PBE0-D3(BJ) on r2SCAN+rVV10 geometries predicts that the reaction Si-O + CH3OH → Si-OCH3 + H-O of one molecule with one Si-O bond in organosilicate glass (SiCOH) with one methyl group to three Si (modelled as Si30C10O55H30) (at one 1.64 Å bond picked as typical, with the attacked Si bonded to 3 O and 1 C, and the leaving O to 2 Si at an angle of 132° to the bond) (remark: not checked against measurements; the glass is a bond-switching model) has an energy of the molecule beside the bond before it reacts (relative to the free gas and the empty glass) of -0.43 eV.

PBE0-D3(BJ) on r2SCAN+rVV10 geometries predicts that the reaction Si-O + CH3OH → Si-OCH3 + H-O of one molecule with one Si-O bond in borophosphosilicate glass (Si28B6P4O75, B:P:Si = 3:2:14) (one typical bond, r = 1.61 Å, θ(Si–O–Si) = 137°, nearest neighbors of attacked Si: 4 O, of leaving O: 2 Si) (remark: not checked against measurements; the glass is a bond-switching model) has an energy of the molecule beside the bond before it reacts (relative to the free gas and the empty glass) of 0.20 eV.

r2SCAN+rVV10 gives the reaction Al-N + H2S → Al-SH + H-N of one molecule with one Al-N bond in AlN glass (at one 1.81 Å bond picked for a low transition state and for a low product, with the attacked Al bonded to 4 N, and the leaving N to 4 Al at angles of 86°, 109° and 126° to the bond) (remark: not checked against measurements; a learned potential made the glass; other bonds change too; the search is unsure in glasses with a metal) an energy of the molecule beside the bond before it reacts (relative to the free gas and the empty glass) of 1.28 eV.

rev-vdW-DF2 on r2SCAN+rVV10 geometries predicts that the reaction In-O + H2 → In-H + H-O of one molecule with one In-O bond in InGaZnO4 glass (one site picked for a low TS, d(In–O) = 2.09 Å, CN(attacked In) = 5 O, CN(leaving O) = 1 Zn + 2 In, angles to the bond at O = 93°, 132°) (remark: not checked against measurements; a learned potential made the glass; other bonds change too; the search is unsure in glasses with a metal; includes a lasting rearrangement of the glass) has an energy of the molecule beside the bond before it reacts (relative to the free gas and the empty glass) of 0.50 eV.

r2SCAN+rVV10 predicts that the reaction Si-O + HCl → Si-Cl + H-O of one molecule with one Si-O bond in La2Si2O7 glass (local environment of one typical 1.69 Å bond: 4 O around the attacked Si, 2 Si and 1 La around the leaving O, whose remaining bonds make 90° and 135° with that bond) (remark: not checked against measurements; a learned potential made the glass; other bonds change too; the search is unsure in glasses with a metal; includes a lasting rearrangement of the glass) has an energy of the molecule beside the bond before it reacts (relative to the free gas and the empty glass) of 3.11 eV.

PBE0-D3(BJ) on r2SCAN+rVV10 geometries predicts that the reaction Si-C + HCl → Si-Cl + H-C of one molecule with one Si-C bond in amorphous SiC:H dielectric whose H atomic fraction is 42% (represented by Si40C44H60) (at one 1.9 Å bond chosen for a low-lying TS, where the attacked Si has 4 C neighbors and the leaving C has 4 Si, at 84°, 104° and 136° to the bond) (remark: not checked against measurements; the glass is a bond-switching model) has an energy of the molecule beside the bond before it reacts (relative to the free gas and the empty glass) of -0.25 eV.

rev-vdW-DF2 on r2SCAN+rVV10 geometries predicts that the reaction Ge-Se + HF → Ge-F + H-Se of one molecule with one Ge-Se bond in GeSe2 glass (one typical bond, r = 2.38 Å, θ(Ge–Se–Ge) = 80°, nearest neighbors of attacked Ge: 4 Se, of leaving Se: 2 Ge) (remark: not checked against measurements; a learned potential made the glass) has an energy of the molecule beside the bond before it reacts (relative to the free gas and the empty glass) of -0.33 eV.

r2SCAN on r2SCAN+rVV10 geometries gives the reaction Si-H + NH3 → Si-NH2 + H2 of one molecule with one Si-H bond in silicon-rich hydrogenated amorphous silicon nitride (SiN:H) with 13% H (modelled as Si52N56H16) (at one 1.49 Å bond picked as typical, with the attacked Si bonded to 1 H, 2 N and 1 Si, and the leaving H to 1 Si) (remark: not checked against measurements; the glass is a bond-switching model) an energy of the molecule beside the bond before it reacts (relative to the free gas and the empty glass) of 1.26 eV.

rev-vdW-DF2 on r2SCAN+rVV10 geometries predicts that the reaction Si-O + HCl → Si-Cl + H-O of one molecule with one Si-O bond in SiOCN (amorphous, 11 at% H, model formula Si40O40N18C10H14) (single site chosen for a low-energy transition state: bond length 1.62 Å, Si under attack with 3 O and 1 N neighbors, departing O with 2 Si neighbors and a bond angle of 111°) (remark: not checked against measurements; the glass is a bond-switching model) has an energy of the molecule beside the bond before it reacts (relative to the free gas and the empty glass) of -0.34 eV.

rev-vdW-DF2 on r2SCAN+rVV10 geometries gives the reaction Si-O + CH3OH → Si-OCH3 + H-O of one molecule with one Si-O bond in Si2N2O glass (at a typical Si–O–Si linkage of 114°, breaking bond 1.64 Å, target Si bonded to 1 O and 3 N, leaving O to 2 Si) (remark: not checked against measurements; a learned potential made the glass; other bonds change too) an energy of the molecule beside the bond before it reacts (relative to the free gas and the empty glass) of 1.74 eV.

PBE0-D3(BJ) on r2SCAN+rVV10 geometries predicts that the reaction Ge-O + CH3OH → Ge-OCH3 + H-O of one molecule with one Ge-O bond in amorphous GeO2 (at one 1.76 Å bond picked as typical, with the attacked Ge bonded to 4 O, and the leaving O to 2 Ge at an angle of 116° to the bond) (remark: not checked against measurements; a learned potential made the glass) has an energy of the molecule beside the bond before it reacts (relative to the free gas and the empty glass) of 0.16 eV.